{"formula": "Rh/GaN(10-10) (single adatom, bare surface)", "xc": "transition-state theory on rev-vdW-DF2 with r2SCAN+rVV10's prefactor", "remark": "the same calculation in r2SCAN+rVV10 missed its lab check on barriers", "Γ_hop per path in the second easiest direction at 25 °C [s⁻¹]": 1.9e-07, "Γ_hop per path in the second easiest direction at 100 °C [s⁻¹]": 0.0013, "Γ_hop per path in the second easiest direction at 250 °C [s⁻¹]": 31, "Γ_hop per path in the second easiest direction at 400 °C [s⁻¹]": 8100}
{"formula": "a single Rh adatom on bare wurtzite ZnO(10-10)", "xc": "transition-state theory on rev-vdW-DF2 with r2SCAN+rVV10's prefactor", "remark": "the same calculation in r2SCAN+rVV10 missed its lab check on barriers", "Γ_hop per path in the second easiest direction at 25 °C [s⁻¹]": 1.8e-05, "Γ_hop per path in the second easiest direction at 100 °C [s⁻¹]": 0.049, "Γ_hop per path in the second easiest direction at 250 °C [s⁻¹]": 400, "Γ_hop per path in the second easiest direction at 400 °C [s⁻¹]": 60000}
{"formula": "single Rh adatom on clean tetragonal W2N(001) (β-Mo2N structure)", "xc": "transition-state theory on rev-vdW-DF2", "remark": "the same calculation in r2SCAN+rVV10 missed its lab check on barriers; the surface is metastable, as it has a lower form", "Γ_hop per path in the second easiest direction at 25 °C [s⁻¹]": 6e-10, "Γ_hop per path in the second easiest direction at 100 °C [s⁻¹]": 1.1e-05, "Γ_hop per path in the second easiest direction at 250 °C [s⁻¹]": 0.82, "Γ_hop per path in the second easiest direction at 400 °C [s⁻¹]": 410}
{"formula": "Mo/Cu(110) (single adatom)", "xc": "transition-state theory on RPBE with r2SCAN+rVV10's prefactor", "remark": "the same calculation in r2SCAN+rVV10 missed its lab check on barriers; the adatom is metastable, as it's lower once it enters or rearranges the surface; functionals disagree on its spin", "Γ_hop per path in the second easiest direction at 25 °C [s⁻¹]": 6.4e-09, "Γ_hop per path in the second easiest direction at 100 °C [s⁻¹]": 9.4e-05, "Γ_hop per path in the second easiest direction at 250 °C [s⁻¹]": 5.3, "Γ_hop per path in the second easiest direction at 400 °C [s⁻¹]": 2300}